DFT results

When the band of the bend of OH bonded to Hf and Si (mixed with the Si-O stretch of OH bonded to Si; bend of OH bonded to Si; the higher in wavenumber of 2 such; 2 modes per cell) at the reacting site before the step Hf-O-H* + SiH(NMe2)3 → Hf-O-SiH(NMe2)2* + HNMe2 (earlier: HfCl4 binds at O-H and loses Cl as HCl, then H2O replaces the grafted group's Cl with OH, releasing HCl (three times)) on α-cristobalite SiO2(101) slab bearing 4.9 single silanols (≡Si-OH) per square nanometer of surface (slab model with a cell area of 1.6 nm²) is calculated with DFT (PBEsol) (remark: such values missed their lab check in r2SCAN+rVV10), the harmonic freq. (intensity-weighted avg.) is 972 cm⁻¹.